At the LAK on r2SCAN geometries level, an In atom (with a share of the trapped electrons; neighbours O at 2.04, 2.20, 2.23 and 2.37 Å; nearest metal Zn at 2.94 Å; 2.05 Å from the defect) at an O vacancy holding one H (charge -1; as H on metal; the missing O was bonded to 3 In and 1 Zn; nearest metals In at 1.7 Å, Zn at 1.7 Å, In at 2.1 Å, In at 2.5 Å and Ga at 3.6 Å) in amorphous-phase InGaZnO₄ (remark: such values missed their lab check, which had only other elements; a learned potential made the glass; it may ionize in a larger cell; metals trap two of the electrons, and in HSE06 such forms are almost never as stable as charge +1) shows a ¹¹⁵In C_Q of -292 MHz and an electric field gradient asymmetry parameter of 0.27.
According to r2SCAN + Landauer transport, N at the symmetric Σ9 (114)[1-10] tilt GB in Ir (fcc) (interstitial solute, areal density 3.19 nm⁻²) (remark: this method missed its lab check on pure metals' clean boundaries; a lower structure may exist; may not be converged) has an added area-specific resistance vs. the undoped boundary of 0.063 fΩ m², a specific resistance of 0.613 fΩ m², an average probability of electron reflection of 55.7 % and a ballistic Landauer conductance per unit area of 0.9089 ×10¹⁵ S/m².
At the rev-vdW-DF2 level, the elementary step SiH₃N(CH₃)₂* → SiH₂N(CH₃)₂* + H* on the Si termination of TaSi₂(10-12) at 7.9 nm⁻² Cl precoverage (periodic surface cell of 1.53 square nanometres) (remark: this method missed its lab check on clean surfaces' barriers; the layer has a lower arrangement that the search missed; the surface itself rearranges; the layer rearranges into a higher form than its reference, and a lower one may exist; may include a further rebuilding of the surface) shows a change in apparent activation energy relative to the clean surface, both measured from the gas phase of 1.01 eV.
At the PBEsol (partly with r2SCAN force constants) + T-matrix level, germanium at the silicon position (Ge_{Si}) in β-trisilicon tetranitride (charge state -2, Ge relaxed off-center, resembling an interstitial–vacancy pair) (remark: not checked against measurements; the defect's scattering is probably a little low; a charged defect's resonance can depend on the cell's size; this method makes the pure crystal's conductivity far too high) shows a lowest phonon resonance frequency (sharp or broad resonance) in the scattering phase shifts of 3.9 THz.